Computed values

aqueous-phase scission of the silicon–oxygen bond in SiF$_{3}$-OSiF$_{3}$ (a molecular model for SiO$_{2}$) by H$_{3}$PO$_{4}$, with 3 extra explicit water molecules and 1 M etchant, via an associative route by LC-ωPBE-D3(BJ)/SMD//B3LYP-D4 (remark: this method missed its lab check) -> G$_{rel}$ of the reactant complex (RC) at 25 °C, with the infinitely separated reactants set to zero 19.7 kJ/mol, Gibbs free energy of the first transition state (Si-O bond formation and H transfer) relative to the separated reactants at 25 °C 18.2 kJ/mol, free-energy difference at 25 °C (first intermediate, an adduct, minus separated reactants) -3.2 kJ/mol, Gibbs free energy of TS2 (Si–O bond formation) relative to the separated reactants at 25 °C 17.5 kJ/mol, relative Gibbs energy of the adduct INT2 (25 °C, separated reactants as zero) -9.3 kJ/mol, ΔG of TS3 vs. separated reactants (Si-O bond breaking, 2 H transfers, 25 °C) 31.0 kJ/mol